Calculated properties

At the transition-state theory on r2SCAN+rVV10 level, one Ru adatom at the triangular-microfaceted B step of the Ir(111) surface (remark: this method missed its lab check on barriers; functionals disagree on its spin) shows a rate per path of descending the step by a hop (25 °C) of 230000 s⁻¹, a rate per path of descending the step by a hop (100 °C) of 5.5e+06 s⁻¹, a rate per path of descending the step by a hop (250 °C) of 2.1e+08 s⁻¹ and a rate per path of descending the step by a hop (400 °C) of 1.5e+09 s⁻¹. At the transition-state theory on RPBE with r2SCAN+rVV10's prefactor level, an isolated Cu adatom at an In-alloyed A-type step edge on Cu(111) (In in alternate edge sites) (remark: the same calculation in r2SCAN+rVV10 missed its lab check on barriers; the adatom is metastable, as it's lower once it enters or rearranges the surface; the added element's arrangement is assumed) shows a rate per path of descending the step by a hop (25 °C) of 130000 s⁻¹, a rate per path of descending the step by a hop (100 °C) of 4.6e+06 s⁻¹, a rate per path of descending the step by a hop (250 °C) of 2.6e+08 s⁻¹ and a rate per path of descending the step by a hop (400 °C) of 2.4e+09 s⁻¹. At the transition-state theory on PBEsol level, a single Cu adatom at a type-A step edge (square microfacet) of Rh(111) (remark: the same calculation in r2SCAN+rVV10 missed its lab check on barriers) shows a rate per path of descending the step by a hop (25 °C) of 77000 s⁻¹, a rate per path of descending the step by a hop (100 °C) of 2.4e+06 s⁻¹, a rate per path of descending the step by a hop (250 °C) of 1.2e+08 s⁻¹ and a rate per path of descending the step by a hop (400 °C) of 1.1e+09 s⁻¹.